First-principles data

Formula  Symmetry  Theory  Remark  Result
(100)-oriented orthorhombic CaTiO3 surface  -  band alignment (HSE06, as a correction to r2SCAN+rVV10)  about 0.3 eV more on a face of like energy  limiting barrier from silicon by HSE06 0.73 eV; barrier for electrons from silicon by HSE06 at the most stable face 0.73 eV
(001)-oriented CuIn2AsTe2 surface  I-4m2, #119  band alignment (HSE06, as a correction to r2SCAN+rVV10)  -  limiting barrier from silicon by HSE06 -0.41 eV; barrier for holes from silicon by HSE06 at the most stable face -0.41 eV; barrier for electrons from silicon by HSE06 at the most stable face -0.11 eV
(11-20)-oriented CdAlSbSe surface  R3m, #160  band alignment (HSE06, as a correction to r2SCAN+rVV10)  -  limiting barrier from silicon by HSE06 -0.08 eV; barrier for holes from silicon by HSE06 at the most stable face -0.08 eV; barrier for electrons from silicon by HSE06 at the most stable face 0.22 eV